crystal  space group  system  functional  remark  result
the aqueous equilibrium [Zn(C2O4)(H2O)4] + C2O4²⁻ ⇌ [Zn(C2O4)2(H2O)]²⁻ + 3 H2O  -  ligand, in any protonation state: oxalate  ωB97M-V/SMD//B3LYP-D4 with 12 explicit outer waters  this method missed its lab check; the method's mean absolute error on like measurements is 1.8 log units  log K for binding at 25 °C 3.6; standard reaction Gibbs energy at 25 °C -20.3 kJ/mol
pristine (111) facet of Cu  -  ordered monolayer of the alcohol C12H26O (R-OH → RO* + ½ H2, R = dodecyl), 3.64 molecules per nm², 1 per cell  rev-vdW-DF2  -  number of gauche defects in the tails 0 per cell; average number of bonds between adsorbate and surface, Nb 3 per molecule; average distance from the adsorbate's O to the surface Cu atoms it is bonded to 2.04 angstrom
gaseous IrCl2(NH2)⁺  -  doublet, cation of: amidodichloroiridium  ωB97X-D3(BJ)  -  zero-point energy 0.811 eV; lowest harmonic frequency 109 cm⁻¹; maximum harmonic vibrational wavenumber 3582 cm⁻¹
bond scission of adsorbed CH3CHNCH3 that gives CH3CNCH3* and H* on ruthenium (10-11)  -  -  harmonic transition-state theory on rev-vdW-DF2  this method missed its lab check on barriers  200 °C forward rate constant, log10(k/s⁻¹) 12.9; 300 °C forward rate constant, log10(k/s⁻¹) 13.0; 400 °C forward rate constant, log10(k/s⁻¹) 13.0; log10 of the backward rate constant in site⁻¹ s⁻¹ at 300 °C and unit coverages 6.4; common logarithm of the reaction probability per molecule striking the surface from the gas at 300 °C 0.0
h-BN  -  carbon-on-nitrogen substitution, at the measured lattice, charge 0, spin 1/2, about D3h symmetry, nucleus: N with 3 B at 1.45 Å, 3.61 Å from the atom with the most spin, mean of 6 alike  DD-PBE0 on HSE06 geometries  -  isotropic part of the nitrogen-14 hyperfine tensor 0.46 MHz; nitrogen-14 anisotropic hyperfine parameter (A∥ − a)/2 0.35 MHz; e²Qq/h (¹⁴N) -0.09 MHz; integrated spin magnetization in the atom's Voronoi volume 0.005 electrons
β-ZrF4(100)  -  reaction Zr* + 4 F* + 2 CH3OH(g) → Zr vacancy + ZrF2(OCH3)2(g) + 2 HF(g) at a top Zr atom (originally bonded to 6 F), 1.54 nm² cell  r2SCAN+rVV10  this method missed its lab check on which materials etch  overall ΔE per removed atom 4.28 eV
surface reaction MoF5(ads) + B(ads) → MoF4(ads) + BF(ads) on Mo(110) bearing 23.2 preadsorbed B per nm²  -  1.12 nm² cell  r2SCAN+rVV10//rev-vdW-DF2  the same calculation in rev-vdW-DF2 missed its lab check on clean surfaces' barriers; a ligand has nearly left the adsorbed molecule; the barrier may be too high, as the path starts above the reactants' lowest state; only an estimate, as no saddle converged  activation energy Ea (reference: reactants adsorbed separately) 1.72 eV
amorphous indium gallium zinc oxide with an atomic ratio of In:Ga:Zn = 1:4:1  -  In atom (neighbours O at 2.01, 2.11, 2.22, 2.34 and 2.37 Å; nearest metal Ga at 2.94 Å; 2.32 Å from the defect) at an O vacancy (charge +1; the missing O was bonded to 3 In and 1 Ga; nearest metals Ga at 1.9 Å, In at 2.3 Å, In at 2.6 Å, In at 2.6 Å and Ga at 3.2 Å)  LAK on r2SCAN geometries  a learned potential made the glass; this form is never the stable one in HSE06  s-orbital spin population in the atom's PAW sphere 0.022 electrons; l = 1 projected spin population in the atom's PAW augmentation sphere 0.012 electrons; l = 2 spin population in the atom's PAW augmentation sphere 0.005 electrons
methylated amorphous SiO2 (a model of SiOCH), with 2.8 Si-CH3 and 1.4 OH per nm²  -  reaction OH* + Hacac → acac* + H2O (Hacac = acetylacetone (enol)), 1.45 nm² cell, gas at 10 Pa  transition-state theory on ωB97M-V//r2SCAN+rVV10  r2SCAN+rVV10 missed its lab check on sticking probabilities; a higher saddle may lie on the way; a lower path may exist; one patch of a glass that a learned potential made; the slab may have a lower form  log10(r_net / s⁻¹) per site at 150 °C, competing reactions neglected -7.2; log10(r_net / s⁻¹) per site at 250 °C, competing reactions neglected -6.1; log10(r_net / s⁻¹) per site at 350 °C, competing reactions neglected -5.3; log10(r_net / s⁻¹) per site at 450 °C, competing reactions neglected -4.7
B1 MgO  -  nitrogen-on-oxygen substitution, charge +1, spin 1, about D3d symmetry, nucleus: O with 6 Mg at 2.09 to 2.11 Å, 5.94 Å from the atom with the most spin, mean of 6 alike  r2SCAN on HSE06 geometries  -  ¹⁷O CQ -0.19 MHz; integrated spin magnetization in the atom's Voronoi volume 0.004 electrons
polar Pca2₁ HfO2 containing Mg on 3.12% of cation sites together with compensating O-site vacancies on 1.56% of O sites  -  clamped to the polar phase's (111) plane at -2% biaxial strain, in its own lowest orientation, one quasi-random Hf31MgO63 cell  HSE06 on r2SCAN+rVV10 geometries  not checked against measurements  offset of the highest occupied level from that of the polar Pca2_1 film, aligned at the anions 0.00 eV; ΔEC relative to the polar Pca21 film (aligned at the anions) 0.00 eV
Hf2Si2O5N2 in the amorphous state  -  reaction Hf-O + H2O → Hf-OH + H-O of one molecule with one Hf-O bond, at one 2.11 Å bond picked as typical, with the attacked Hf bonded to 4 O and 2 N, and the leaving O to 1 Si and 2 Hf at angles of 97° and 100° to the bond  PBE0-D3(BJ) on r2SCAN+rVV10 geometries  the same calculation in r2SCAN+rVV10 missed its lab check on reaction energies; a learned potential made the glass; other bonds change too; the search is unsure in glasses with a metal; the attacked bond doesn't fully break  E(product) − E(empty glass) − E(free molecule) 0.04 eV
amorphous Al2O3 film surface with an areal OH density of 7.2/nm²  -  reaction O-H* + MoO2Cl2 → O-MoO2Cl* + HCl at a full inhibitor layer of HCOOH (bound by HCOOH + OH* → CHO2* + H2O; 4.5 per nm²), less one molecule per cell,, 1.11 nm² cell, gas at 10 Pa  transition-state theory on optB88-vdW//r2SCAN+rVV10  not checked against measurements; one patch of a glass that a learned potential made; the slab has a lower form; with estimated vibrations  kB T² d ln k_des/dT for the gaseous product at 400 °C 0.39 eV; log10(k_des/s⁻¹) of the gaseous product at 400 °C 12.1
dissociation step *Ti(NH2)I → *TiI + *NH2 on the (100) facet of TiN terminated by both N and Ti  -  -  r2SCAN+rVV10//rev-vdW-DF2  this method puts whole depositions too far uphill  ΔEr (each adsorbed species calculated separately) 1.79 eV
Pt adatom on the Pt2Si(101) surface terminated by Pt atoms (bulk space group I4/mmm)  -  ideal cut, lowest-energy termination  RPBE  the same calculation in r2SCAN missed its lab check on pure metals' adatoms; this ideal face wouldn't be stable in equilibrium  migration energy along [010] 0.42 eV; total activation energy of diffusion (E_form + E_mig) in the [010] direction, stoichiometric crystal at 300 °C 1.58 eV; migration barrier perpendicular to [010] 0.57 eV; Ea of diffusion ⊥ [010], formation energy included, stoichiometric crystal at 300 °C 1.73 eV
the aqueous cleavage of the Ge-Si bond of GeH2-Si on an edge of a ten-atom cage cut from silicon and capped with H, as on a (100) face, with Si elsewhere (a cluster model of SiGe) by HF  -  3 further explicit waters, etchant at 1 mol/L, direct path with no adduct  ωB97M-V/C-PCM//B3LYP-D4  this method missed its lab check; ωB97M-V's barriers for Ge and SiGe are far above those from measured etch rates  Δ‡G at 25 °C (greatest increase from the reactants or any preceding local minimum) 189.1 kJ/mol; base-10 logarithm of the per-bond Eyring rate in s⁻¹ at 25 °C and an etchant concentration of 1 mol L⁻¹ -20.3
third transition state in the aqueous cleavage of the Sn-O bond of Sn(OH)3-OSn(OH)3 (a cluster model of SnO2) by F⁻  -  4 further explicit waters, etchant at 1 mol/L, a path on which the metal first binds the new group; at this point: Sn-O breaks  ωB97M-V/SMD//B3LYP-D4  -  WBI(Sn–O_leaving) 0.03; charge of the central Sn in Knizia's intrinsic atomic orbital scheme 1.99 e; leaving O atom charge (IAO) -0.92 e
HgCd2  I4/mmm, tetragonal  -  RPBE + Boltzmann transport with electron-phonon scattering  the same calculation in r2SCAN missed its lab check on Hall coefficients for a constant mean free path; the functionals disagree on the Hall coefficient's sign; the phonons aren't converged  ordinary Hall coefficient for B ∥ a and ωcτ ≪ 1 at 295 K (RH < 0 for electrons) -0.760 ×10⁻¹⁰ m³/C; weak-field ordinary Hall constant at 295 K for a c-axis field (positive if hole-like) -0.509 ×10⁻¹⁰ m³/C; directionally averaged low-field Hall coefficient R0 at T = 295 K -0.676 ×10⁻¹⁰ m³/C; phonon-limited μH at 295 K (from directional averages) 3.0 cm2/V·s
Sc substituting for Al paired with O substituting for N at the 180° domain wall on (10-10) in wurtzite AlN  -  the zigzag inversion boundary IDB*, charge +1, defect at (0.333, 0.667, 0) and (-0.333, 0.333, 0) of the non-polar parent's cell, one defect per 93 Å² of wall, wall moving held flat  r2SCAN on r2SCAN+rVV10 geometries  not checked against measurements  domain-wall motion barrier without the defect, for the same wall area 3.110 eV
the gas-phase reaction Mo(C6H6)(CO)3 → Mo(C6H6)(CO)2 + CO  -  -  a collision-limit estimate on PBE0-D3(BJ) with Lindemann falloff  not checked against measurements  log10 of the upper limit to the rate constant in s⁻¹ at 300 °C in 100 Pa of N2 -2.7
single Ga atom on freestanding monolayer 1H-WS2 with one W and three adjacent S atoms removed from the upper face  -  where it lands from above  r2SCAN+rVV10  this method missed its lab check  height relative to the layer mid-plane (negative below) 2.58 angstrom
free pair of neutral sulfur and tellurium atoms  -  lowest electronic state found, the interaction energy over the bare nuclei's repulsion  scalar-relativistic r2SCAN  not checked against measurements; the basis may hold a barely bound electron too tightly  screening function at an interatomic distance of 0.4 Å 0.0934
otherwise bare In0.5Ga0.5As(110)  -  reaction CH3* + H* → CH4(g) (recombinative desorption) at two bonded surface atoms (Ga-CH3 and As-H), 1.46 nm² cell  RPBE//r2SCAN+rVV10  not checked against measurements; one random arrangement of the alloy  ΔE to the non-interacting products (reaction energy) -0.74 eV; reaction energy ΔE before by-product desorption, products adsorbed -0.62 eV; desorption energy of the volatile product -0.12 eV
reaction 23 NiSi(s) + Ni(Me-amd)2(g) → 12 Ni2Si(s) + Si3N4(s) + 8 SiC(s) + 9 H2(g)  -  Me-amd: N,N'-dimethylacetamidinate  optB88-vdW//rev-vdW-DF2  this method missed its lab check, putting depositions too far uphill  ΔE_rxn (electronic) -9.29 eV; reaction Gibbs energy at 200 °C with all gaseous species at partial pressures of 1 bar -14.75 eV; reaction Gibbs energy at 300 °C with all gaseous species at partial pressures of 1 bar -15.51 eV; reaction Gibbs energy at 400 °C with all gaseous species at partial pressures of 1 bar -16.26 eV